Calculated properties

ordered In<sub>0.125</sub>Al<sub>0.875</sub>N (Cm), K interstitial defect, chemically ordered alloy / DFT-r2SCAN / Bader charge of the K atom (defect charge +1) 0.57 e